Calculated properties

Sc3In/Si (110) Schottky junction
functional: r2SCAN
interface energy: -1.04 J/m²

VPt3/AlGaN2 (000-1) Schottky junction
functional: r2SCAN
interface energy: 1.47 J/m²